amorphous indium gallium oxide with an atomic In:Ga ratio of 2:1, O atom (bonded to 2 In and 1 Ga; 3.48 Å from the defect) at interstitial H (charge +1; as a hydroxyl; nearest metals In at 2.6 Å, In at 2.8 Å, In at 2.8 Å, Ga at 3.3 Å and In at 3.6 Å); HSE06 on r2SCAN geometries (remark: such values missed their lab check; a learned potential made the glass); C_Q(¹⁷O) 5.27 MHz
amorphous gallium zinc oxide with an atomic Ga:Zn ratio of 1:1, O atom (bonded to 2 Ga and 1 Zn; 3.19 Å from the defect) at an O vacancy (charge +2; the missing O was bonded to 2 Ga and 1 Zn; nearest metals Ga at 2.0 Å, Ga at 2.4 Å, Zn at 2.7 Å, Ga at 3.5 Å and Ga at 3.7 Å); LAK on r2SCAN geometries (remark: such values missed their lab check; a learned potential made the glass); C_Q(¹⁷O) 5.74 MHz